Formula & Space group & System & Method & Remark & Isotropic ⁹¹Zr hyperfine coupling a [MHz] \\
\hline
HfZrO$_{4}$ & Pc, no. 7 & O-site F neighboring Zr-site Y ($\mathrm{F_{O}}$–$\mathrm{Y_{Zr}}$), polar orthorhombic phase, Hf and Zr in alternate (001) planes, charge +1, spin 1/2, on the O site with 1 Hf and 2 Zr at a mean 2.11 Å, about C1 symmetry, nucleus: Zr with 7 O at 1.99 to 2.27 Å, 3.11 Å from the atom with the most spin & PBEsol on HSE06 geometries & a lower, rearranged state exists; the isotropic part is numerically unsure by about 3 MHz; the isotropic part lacks core polarization & 2.03 \\
monoclinic ZrO$_{2}$ & P2$_{1}$/c, no. 14 & Zr-site Al neighboring Zr-site Hf ($\mathrm{Al_{Zr}}$–$\mathrm{Hf_{Zr}}$), charge 0, spin 1/2, about C1 symmetry, nucleus: Zr with 7 O at 2.05 to 2.32 Å, 2.32 Å from the atom with the most spin & DD-PBE0 on HSE06 geometries & a lower, rearranged state exists; the isotropic part is numerically unsure by about 3 MHz; the isotropic part lacks core polarization & 8.06 \\